Simulation summary

Compound; Symmetry; Functional; Mixing enthalpy with respect to P3m1 InGa₃P₃Sb and P3m1 InAl₃P₃Sb [meV atom⁻¹]
Ga₃Al₃In₂P₆Sb₂; No. 8; PBEsol; 2.570